Simulation summary

crystal & space group & case & theory & remark & result \\
\hline
In$_2$GaP$_3$ (indium gallium phosphide) & P3m1 & - & PBEsol & - & a-axis lattice constant 4.051 Å; lattice constant c 9.953 Å; D$_{calc}$ 4.605 g/cm3; average nearest-neighbor distance 2.446 Å; separation of the closest pair of atoms 2.352 Å \\
Cs$_2$PbCdBr$_2$Cl$_4$ & P4/mmm & - & PET-OMat-S (machine-learned potential) & doubtful: the cell and its end members may not have kept one structure & mixing energy relative to Cs$_2$PbCdCl$_6$ and Cs$_2$PbCdBr$_6$ in the P4/mmm structure 2.182 meV atom⁻¹ \\
In$_2$AlGaS$_6$ (indium aluminum gallium sulfide) & R3 & lead replacing indium (site 1 of 2), 1 in 6 & PBE & doubtful & net spin magnetisation per cell 0.118 μ_B; maximum local spin moment 0.016 μ_B \\
PbHgS2 & R3m & - & PBEsol & - & theoretical bandgap 0.79 eV \\
GeSb$_2$STe$_3$ & R3m & - & LDA & - & elastic modulus C$_{44}$ 38.72 GPa; VRH Poisson's ratio 0.243 \\
Sb4SeS5 & P1 & neutral Se-on-Sb antisite (site 2 of 4), 30-atom cell & PBE+D3(BJ) & - & average outward displacement of the defect's nearest neighbors 0.029 Å; max. displacement of host atoms 0.321 Å \\
Zr$_4$Ni$_2$N (zirconium nickel nitride) & Fd$\bar{3}$m & - & r²SCAN & - & E$_f$ -0.87 eV atom⁻¹ \\
InSbTe$_3$ & - & chlorine replacing tellurium (next to 3 In and 3 Sb) in a sheet, 1 in 12 & r²SCAN & - & WF 4.53 eV \\
In$_2$CS & R3m & (11$\bar{2}$0) facet, 11.5 Å film & PBE0 & - & theoretical bandgap 1.51 eV \\
PtSe$_2$ (platinum selenide) & - & ultrathin sheet & HSE06@PBE & - & theoretical bandgap 1.91 eV \\
SnSi$_2$CGe$_2$ & Imm2 & (010) facet, 7.8 Å film & PBE & doubtful: the k-mesh, or the interpolation on it, may be too coarse & density of states within about 0.2 eV of the Fermi energy 0.317 states/eV per atom \\
Zn$_6$S$_5$Se & Cm & neutral interstitial hydrogen, 24-atom cell, from the pure elements & r²SCAN & - & defect formation energy 2.74 eV \\
InAlGa2O6 & R3, No. 146 & - & PBE & - & average volume per atom 10.5 A^3/atom \\
CaPd$_2$Ge$_2$ (calcium palladium germanide) & I4/mmm & (100) facet, 4.3 Å film & LDA & doubtful: it includes the strain energy of another functional's geometry & specific surface energy 1.17 J/m² \\
TiPtSe2Te2 & Cm & sheet, 1 layer & rev-vdW-DF2 & doubtful & E$_{vac}$ − E$_{CBM}$ 4.83 eV \\
3R-NbS$_2$ & - & chlorine replacing sulfur (site 1 of 2), 7.14% Cl & GFN1-xTB (tight binding) & - & density of states within about 0.4 eV of the Fermi energy 0.893 states/eV per atom \\